First-principles data

## monoclinic ZrO2, interstitial hafnium (Hf_i) diffusion, path: the lowest for long-range travel along one line, charge +2
r²SCAN results
remark: a rival form or path lies close; not checked against measurements
migration barrier at a hydrostatic volumetric strain of +1.5%: 2.363 eV
Em at -2% biaxial (001) in-plane strain: 2.538 eV
Em at +2% biaxial (001) in-plane strain: 2.338 eV
Em under [100] uniaxial stress at +1% strain: 2.519 eV